DFT results

1. clean Si(100)-p(2×2) with buckled dimers, surface Si atom (bonded to 3 Si, and to Si of the adsorbate; 0.4 Å below the adsorbate-free surface's top heavy atom) beside reacted SiH2I2 (split into H2ISi (on Si) and I (on Si)), coverage = 0.85/nm2: HSE06 ΔSCF on r²SCAN+rVV10 geometries (remark: its lab check passed, but had no case like this; other products may be lower) Si 2p3/2 BE (vs. E_vac of the adsorbate-free surface, one-point calibration to experiment) 104.72 eV, Si 2p3/2 BE shift from the substrate signal 0.42 eV